clean InN(10-10), reaction SiH2Cl2(g) → SiH2Cl* + Cl* (dissociative adsorption; SiH2Cl goes to the N atom and Cl to the In atom) at two bonded surface atoms (bare In and bare N), 1.61 nm² cell | r2SCAN+rVV10 | interatomic distance of the newly created Si-N bond in the reaction product 1.71 Å | interatomic distance of the newly created Cl-In bond in the reaction product 2.51 Å